When the band of the antisymmetric C-H stretch of CH3 bonded to C (2 modes per cell) at the reacting site after the step EtSH → SEt* + H* (EtSH dissociates at a bond to H) on pristine Mo(110) slab (cell area 1.1 nm²) is calculated with rev-vdW-DF2 (remark: not checked against measurements; the product may have lower forms), the IR band intensity per simulation cell (electric field along the surface normal) is 6.7 km/mol.
We ran HSE06 + Boltzmann transport with a constant mean free path on Ni3Sn-type Mg$_{0.75}$Cd$_{0.25}$ (r2SCAN-relaxed structure) (remark: the same calculation in r2SCAN missed its lab check) and found that its ordinary low-field Hall coefficient R$_{H}$ for B ∥ a at 295 K (negative for electrons) is 1.76 ×10⁻¹⁰ m³/C, its R$_{H}$ (ordinary, B → 0, B ∥ c, T = 295 K, negative if electron-like) is 2.65 ×10⁻¹⁰ m³/C and its ordinary R$_{H}$ at 295 K (low-field limit, directional average, negative if electron-like) is 2.06 ×10⁻¹⁰ m³/C.
We ran r²SCAN ΔSCF on r²SCAN+rVV10 geometries on a C atom (in C6H10; bonded to 2 C, and to C of the surface) of reacted 3-hexyne (turned into C7H13 (with CH3 from the slab, on Si)) on amorphous SiO2 with 4.1 Si-CH3 per nm² (coverage 0.69 per nm²) (remark: its lab check passed, but had no case like this; one small patch, and a learned potential made the glass; other products may be lower) and found that its C 1s XPS binding energy referred to the vacuum level of the surface before adsorption and calibrated to a single measured peak is 289.49 eV.
When polar orthorhombic (Pca21) ZrO$_{2}$ with Er on 6.25% of the cation sites and compensating vacancies on 1.56% of the O sites (coherently strained (001) film, +2% biaxial, disorder represented by one Zr$_{30}$Er$_{2}$O$_{63}$ quasirandom cell, single ferroelectric domain, 1-axis long, 3-axis parallel to the fluorite-referenced polarization) is calculated with r²SCAN+rVV10, the e33 (clamped-ion) is 0.56 C/m², the e33^int is -2.63 C/m² and the clamped-ion elastic constant C33 is 397 GPa.